First-principles data

DFT-r2SCAN predicts that Al$_4$CON$_2$ (I$\bar{4}$2m, tetragonal) has a maximum TSM electromechanical coupling k² of 0.9 %, a largest effective e$_{31}$ of a substrate-clamped film of 0.35 C m⁻² and a maximum energy harvesting figure of merit of 1.5 GPa.